DFT results

Calculations on Mn2 S4 Ti1 in C2/m, monoclinic with r²SCAN (remark: without LO-TO splitting) yield an ω_max(Γ) of 356 cm^-1.

With r2SCAN + SOC, we obtain for Mg2 N6 Ta2 Ti1 in C2/m, monoclinic (remark: The undoped crystal's own electrons and holes change the coefficient by 10 μV/K or more up to 10¹⁸ per cm³ at 900 K, and the second set's often at heavier doping and lower temperature too. Those values hang on the gap, and on giving electrons and holes the same relaxation time. r2SCAN usually makes a gap too narrow. HSE06 gives these bands a gap of 1.65 eV) an intrinsic σ/τ at 600 K of 0.00024 ×10¹⁸ per Ω m s and an intrinsic σ/τ at 900 K of 0.016 ×10¹⁸ per Ω m s.

With r2SCAN+U, we obtain for F1 Ni1 O2 in C222₁, orthorhombic (evaluated at temperature T = 300 K) a median phonon group velocity (heat-carrying modes, κ_max direction) of 3.0 km/s and a median heat-carrier lifetime in the most thermally conductive direction of 0.95 ps.

Calculations on Mn1 S3 Sn1 in Pnma, orthorhombic with r2SCAN+rVV10 yield a r.m.s. amplitude of vibration of sulfur parallel to the a axis at 298 K of 0.148 Å, a √⟨u_b²⟩ of S at 298 K of 0.099 Å and a square root of the c-axis mean-square displacement (MSD) of S at 298 K of 0.109 Å.

With HSE06 + SOC, we obtain for holes in K2S5 in P212121 a thermoelectric power at room temperature and a carrier density of 1e+18 cm⁻³ of 653 μV/K, a thermoelectric power at room temperature and a carrier density of 1e+19 cm⁻³ of 454 μV/K, a thermoelectric power at room temperature and a carrier density of 1e+20 cm⁻³ of 256 μV/K and a thermoelectric power at room temperature and a carrier density of 1e+21 cm⁻³ of 72 μV/K.

With r²SCAN, we obtain for As4 Si2 Sn1 in P4̄2m, tetragonal (evaluated at temperature T = 300 K) a frequency at which the normalised accumulated lattice thermal conductivity reaches 50% of 53 cm^-1 and a frequency at which the normalised accumulated lattice thermal conductivity reaches 90% of 111 cm^-1.

Calculations on Ba3BiO3Cl3 in Pnma (at 300 K) with r2SCAN+rVV10 yield a third-order force as a percentage of the second-order force for classical thermal displacements of 20, a percentage contribution of four-phonon processes to the scattering of heat-carrying phonons of 9 and a percentage of lattice thermal conductivity from wave-like tunnelling of 20.

Calculations on p-type carriers in Li7 Sn2 in Cmmm, orthorhombic with HSE06 + SOC yield a thermoelectric power at 900 K and a carrier density of 1e+18 cm⁻³ of -12 μV/K, a thermoelectric power at 900 K and a carrier density of 1e+19 cm⁻³ of -12 μV/K, a thermoelectric power at 900 K and a carrier density of 1e+20 cm⁻³ of -11 μV/K and a thermoelectric power at 900 K and a carrier density of 1e+21 cm⁻³ of -4 μV/K.

With r2SCAN+rVV10, we obtain for Mo1 S1 Se1 in P3̄m1, trigonal a square root of the per-axis mean-square displacement (MSD) of Mo at 298 K of 0.066 Å, a square root of the per-axis mean-square displacement (MSD) of Se at 298 K of 0.075 Å and a square root of the per-axis mean-square displacement (MSD) of S at 298 K of 0.076 Å.

With HSE06 + SOC, we obtain for Ba2GaGeN in P21/m an intrinsic Seebeck coefficient at room temperature of 266 μV/K, an intrinsic Seebeck coefficient at 600 K of 144 μV/K and an intrinsic Seebeck coefficient at 900 K of 97 μV/K.

With HSE06 + SOC, we obtain for marcasite-type OsTe₂ an intrinsic Seebeck coefficient at 600 K of -77 μV/K and an intrinsic Seebeck coefficient at 900 K of -90 μV/K.

Calculations on Al3 N4 Y1 in Cm, monoclinic with r²SCAN yield a temperature coefficient of the band gap at room temperature of -0.75 meV/K, an energy gap shift due to zero-point motion of -394 meV, a total bandgap shift (zero-point + thermal) at room temperature of -537 meV, a temperature-induced bandgap shift from 0 K to 300 K of -143 meV and a Tr(ε∞)/3 of 5.00.